vanadium(III) metaphosphate (Cc, No. 9) by r2SCAN+U -> elastic constant (C46) 4.0 GPa
CuAgBa4O6 (Cmcm, No. 63) by DFT (r2SCAN) -> elastic constant (C11) 174 GPa, elastic constant (C12) 62.0 GPa, elastic constant (C13) 56.3 GPa, elastic constant (C22) 123 GPa, elastic constant (C23) 51.3 GPa, elastic constant (C33) 115 GPa
Ti6Bi2N (P-3m1) by DFT (r2SCAN) -> elastic constant (C11) 164 GPa, elastic constant (C12) 84.4 GPa, elastic constant (C13) 80.3 GPa, elastic constant (C33) 211 GPa, elastic constant (C44) 33.6 GPa, elastic constant (C14) -10.5 GPa
C8H8Cu3Na2O16 (P-1, No. 2) by r2SCAN+rVV10 -> elastic constant (C11) 36.6 GPa, elastic constant (C12) 10.7 GPa, elastic constant (C13) 14.7 GPa, elastic constant (C22) 23.9 GPa, elastic constant (C23) 18.5 GPa, elastic constant (C33) 45.5 GPa